Zr$_{3}$SSe$_{5}$ in Cm
functional: HSE06
theoretical energy gap: 1.1 eV